Calculated properties

compound; space group; theory; V/N [Å³/atom]
Ta₄ReMo₂Ir; Pmmm; DFT-PBEsol; 16.1
AcZnAsO; P4/nmm; MACE-MPA-0 (machine-learned potential); 20.2
Ba₈SnGe₃P₈; P1; DFT-PBEsol; 29.3
MgZn₂P₂; C2/m; PET-OMat-S (machine-learned potential); 17.6
Ca₂Ru₂BC; P4mm; HISS; 20.5
HfZrSe₄I₄; P1; BEEF-vdW; 35.6
YSc₂InN; P4/mmm; DFT (r2SCAN); 19.3
Ni5PdGe3; Amm2; MACE-MPA-0 (machine-learned potential); 12.6